Simulation summary

Compound  Case  Functional  Remark  O 1s core-level binding energy (CLBE, from the surface's pre-adsorption vacuum level, aligned to one measured peak) [eV]  O 1s binding energy shift relative to the substrate peak [eV]  Initial-state contribution to the O 1s core-level shift relative to the substrate peak [eV]  Final-state (screening) contribution to the O 1s binding energy shift from the substrate line [eV]
α-cristobalite SiO2(101) with 4.9 Q³ silanols/nm²  O atom (in C3H9O5Si; bonded to C and Si; accepting an H bond from O; one of 2 alike) of the adsorbed product of the step O-SiMe(OMe)2* + O3 → O-Si(OMe)2(OOOMe)* (earlier: SiMe(OMe)3 binds at O-H and loses OMe as MeOH), areal coverage of 0.61 per square nanometer  r²SCAN ΔSCF on r²SCAN+rVV10 geometries  its lab check passed, but had no case like this; the product may have lower forms  538.55  0.58  0.48  0.10